formula & system & theory & remark & d$_{min}$(Si–O) [Å] & longest Si–O bond length [Å] & Si–Cl bond length to the adsorbate [Å] \\
\hline
dried amorphous SiO$_2$ substrate with exposed, strained silicon sites and 1.4 × 10¹⁴ free OH groups per cm² & surface Si atom (bonded to 3 O, and to Cl of the adsorbate; 1.5 Å below the adsorbate-free surface's top heavy atom) beside reacted Si(nPr)Cl3 (split into C3H7Cl2Si (on O) and Cl (on Si)), θ = 0.69 nm⁻² & r²SCAN+rVV10 & one small patch, and a learned potential made the glass; the surface is metastable, as it has a lower form; other products may be lower & 1.61 & 1.62 & 2.04 \\